First-principles data

* bare (0001) face of ruthenium, reaction Ru(EtCp)2 → C14H17Ru* + H* (by C-H scission; Ru(EtCp)2 = bis(ethylcyclopentadienyl)ruthenium) at a full inhibitor layer of trimethoxy(propyl)silane (bound by Si(nPr)(OMe)3 → SiC6H15O3* + ½ H2; 1.9 per nm²), 1.57 nm² cell: rev-vdW-DF2//r2SCAN+rVV10 (remark: not checked against measurements) reaction energy (from the separated reactants to the adsorbed products) 0.21 eV
* the reaction Mo(N(CH3)2)* → Mo(CH3NCH2)* + H* on Mo(321): RPBE//rev-vdW-DF2 (remark: this method puts whole depositions too far uphill) reaction energy (each species adsorbed separately) -0.66 eV